DFT results

formula & space group & theory & remark & energy of formation [eV/atom] \\
\hline
InCo2Y2 & #127 & DFT-HSE06 & doubtful: it includes the strain energy of another functional's geometry & -0.28 \\